Calculated properties

Calculations on the ZrIn (110) surface in No. 123 with r²SCAN yield a work function of 3.93 eV.
With r²SCAN, we obtain for the (201) surface of Y2CdGe2 in P4/mbm a surface energy of 1.12 J/m².
With HSEsol, we obtain for Ag8Mg3Ga4WF28 in P1 a calculated band gap of 1.14 eV.
With r²SCAN, we obtain for Sr₂Pd₃ in No. 64 a shear modulus of 25 GPa and a Young's modulus of 66 GPa.
With DD-RSH-CAM with spin-orbit coupling, we obtain for Na₃La₉O₃(BO₃)₈ in No. 189 a calculated excess of the least direct gap over the band gap by DD-RSH-CAM of 0.00 eV.
Calculations on Ba₃SiO₅ in No. 140 with r²SCAN, harmonic yield a lowest optical phonon at Γ (negative if imaginary) by r2SCAN of 43 cm⁻¹, a highest phonon at Γ without the LO shift by r2SCAN of 899 cm⁻¹, a lowest phonon among the waves that double the cell (negative if imaginary) by r2SCAN of 38 cm⁻¹, a most imaginary phonon (negative, or 0 if there is none) by r2SCAN of 0 cm⁻¹, a top of the phonon spectrum by r2SCAN of 955 cm⁻¹ and a mean phonon frequency by r2SCAN of 307 cm⁻¹.
Calculations on LuMoO4 in C2/c with r²SCAN yield a net moment of 0.00 μB per atom.
Calculations on V₆IrGe in No. 200 with r²SCAN yield a density of 8.85 g/cm³, an energy above competing phases of 22 meV/atom, a cohesive energy of 5.33 eV/atom and a states at Fermi level of 0.99 per eV per atom.
Calculations on NaCu23Ta8Se32 in P-42m with r²SCANh yield a volume of 23.5 Å³ per atom.
With HSE, we obtain for La₂Sn₂O₇ in No. 227 a calculated least direct gap of 4.48 eV, a calculated band gap with spin-orbit coupling of 4.46 eV, a density of 6.80 g/cm³ and an energy above competing phases of -112 meV/atom. Measurements on it find an optical gap of 3.93 eV (cubic, hydrothermal powder, 13 nm crystallites, from absorption edge, UV-vis diffuse reflectance) and a band gap of 4.5 eV (pyrochlore).
Calculations on MgMn₂SnO₆ in No. 146 (transition: Curie) with HSE06 fit to orders yield a mean-field Curie temperature by the fit to orders in HSE06 of 149 K, a Curie-Weiss temperature by the fit to orders in HSE06 of 132 K, a magnon bandwidth by the fit to orders in HSE06 of 41 meV and a spin-wave stiffness by the fit to orders in HSE06 of 45 meV Å².
With r²SCAN, we obtain for scheelite SrWO₄ a density of 6.33 g/cm³, an energy above competing phases of -122 meV/atom and a cohesive energy of 6.41 eV/atom. As measured, it has a density of 6.354 g/cm³ (scheelite).